Calculated properties

Formula  Case  Method  Remark  Spin-up minus spin-down electron count in the atom's Voronoi cell [electrons]
diamond cubic Si  copper on a lattice site, charge 0, spin 1/2, about Cs symmetry, nucleus: Si with 4 Si at 2.35 to 2.36 Å, 3.86 Å from the atom with the most spin, mean of 2 alike  DD-PBE0 on HSE06 geometries  not the lowest state that a search found; not HSE06's ground state; may be spin-contaminated; sensitive to the k-mesh  0.028